Computed values

A Zn atom (bonded to 5 O at 2.00 to 2.43 Å) in amorphous InGaZnO4 cooled from the melt at 270 K/ps (quenched structure 6, no defects) was studied in HSE06 on r2SCAN geometries (remark: such values missed their lab check; a learned potential made the glass), where its ⁶⁷Zn NMR quadrupolar coupling parameter C_Q equals 21.6 MHz. A Zn atom (bonded to 4 O; 3.66 Å from the defect) at interstitial H (charge -1; as H on metal; nearest metals In at 2.1 Å, In at 2.2 Å, In at 2.2 Å, In at 2.9 Å and Zn at 2.9 Å) in amorphous In-Ga-Zn oxide (In:Ga:Zn = 5:1:6) was studied in DFT (r2SCAN) (remark: such values missed their lab check; a learned potential made the glass; usually not the lowest form at this charge), where its ⁶⁷Zn NMR quadrupolar coupling parameter C_Q equals -13.3 MHz and its asymmetry parameter η of the electric field gradient tensor equals 0.76. Within DFT (r2SCAN), a Zn atom (neighbours O at 1.86, 1.94 and 1.95 Å; nearest metal Ga at 3.13 Å; 2.93 Å from the defect) at interstitial H (charge +1; as a hydroxyl; nearest metals Ga at 2.5 Å, Ga at 2.5 Å, Zn at 2.6 Å, Zn at 2.9 Å and Ga at 3.1 Å) in amorphous gallium-zinc oxide (5:1 Ga:Zn) (remark: such values missed their lab check; a learned potential made the glass) is found to have a ⁶⁷Zn NMR quadrupolar coupling parameter C_Q of 43.4 MHz and an asymmetry parameter η of the electric field gradient tensor of 0.62. Within HSE06 on r2SCAN geometries, a Zn atom (bonded to 4 O at 1.94 to 2.03 Å) in amorphous indium-zinc oxide (1:5 In:Zn) (quenched structure 2, no defects) (remark: such values missed their lab check; a learned potential made the glass) is found to have a ⁶⁷Zn NMR quadrupolar coupling parameter C_Q of 20.2 MHz. A Zn atom (bonded to 4 O at 1.90 to 2.05 Å) in amorphous indium gallium zinc oxide with an atomic ratio of In:Ga:Zn = 1:1:4 (quenched structure 4, no defects) was studied in HSE06 on r2SCAN geometries (remark: such values missed their lab check; a learned potential made the glass), where its ⁶⁷Zn NMR quadrupolar coupling parameter C_Q equals 18.9 MHz. A Zn atom (bonded to 4 O; 2.56 Å from the defect) at interstitial H (charge +1; as a hydroxyl; nearest metals Zn at 2.4 Å, Zn at 2.4 Å, Zn at 2.6 Å, Zn at 2.8 Å and Zn at 2.8 Å) in amorphous Ga-Zn oxide (Ga:Zn = 1:5) was studied in HSE06 on r2SCAN geometries (remark: such values missed their lab check; a learned potential made the glass; includes a lasting rearrangement of the glass), where its ⁶⁷Zn NMR quadrupolar coupling parameter C_Q equals -23.2 MHz. A Zn atom (bonded to 5 O at 2.02 to 2.37 Å) in amorphous indium gallium zinc oxide with an atomic ratio of In:Ga:Zn = 2:1:1 (quenched structure 6, no defects) was studied in LAK on r2SCAN geometries (remark: such values missed their lab check; a learned potential made the glass), where its ⁶⁷Zn NMR quadrupolar coupling parameter C_Q equals -10.7 MHz. Within HSE06 on r2SCAN geometries, a Zn atom (bonded to 4 O at 1.89 to 2.13 Å) in amorphous In-Ga-Zn oxide (In:Ga:Zn = 4:2:3) (defect-free, quenched sample 3) (remark: such values missed their lab check; a learned potential made the glass) is found to have a ⁶⁷Zn NMR quadrupolar coupling parameter C_Q of 32.0 MHz.